First-principles data

Task: estimate the r2SCAN meta-GGA result for a Ga atom (bonded to 4 O; 3.76 Å from the defect) at an O vacancy holding one H (charge +1; as H on metal; the missing O was bonded to 2 Ga and 1 Zn; nearest metals Ga at 1.9 Å, Zn at 2.4 Å, Ga at 2.9 Å, Ga at 3.0 Å and In at 3.5 Å) in InGaZnO4 (amorphous) (remark: not checked against measurements; a learned potential made the glass; without the cell's charged background, about 0.2 eV higher per unit of positive charge; with the core hole its sign may differ).
Answer: initial-state Ga 1s core-level binding energy shift relative to the Ga average in the defect-free film 0.27 eV and defect-induced initial-state shift in the Ga 1s binding energy of the same atom -0.07 eV